DFT results

When the N_i–C_i center in Si (charge -1, Cs symmetry, local vibrational mode: the 3rd highest of 6) is calculated with HSE06 at r2SCAN's lattice, the vibrational wavenumber in the harmonic approximation using a cell with 64 sites and a single k point is 822 cm^-1.
We ran r2SCAN+rVV10 on the band of the N-C stretch of CH2 bonded to C and N (mixed with the rock of CH3 bonded to C; C-C stretch of CH3 bonded to C; one mode per cell) at the reacting site after the step O-H* + Hf(NEtMe)4 → O-Hf(NEtMe)3* + HNEtMe on amorphous SiO2 with 4.1 OH/nm² (1.5 nm² cell) (remark: such values missed their lab check in r2SCAN+rVV10; one small patch, and a learned potential made the glass; the product may have lower forms) and found that its ω_harm is 885 cm^-1 and its vibrational wavenumber in the harmonic approximation with hydrogen exchanged for deuterium is 740 cm^-1.
We ran HSE06 at r2SCAN's lattice on interstitial H next to interstitial O in monoclinic HfO2 (P21/c) (charge -1, C1 symmetry, local vibrational mode: the highest of 3, mainly a stretch of O-H) and found that its harmonic vibrational wavenumber is 3725 cm^-1.
We ran HSE06 at r2SCAN's lattice on the H_i–Sc_Hf center in HfZrO4 (#7) (polar orthorhombic phase, Hf and Zr in alternate (001) planes, charge 0, C1 symmetry, local vibrational mode: the 2nd highest of 3, a bend or wag of H across its bond to O) and found that its harmonic vibrational wavenumber is 914 cm^-1.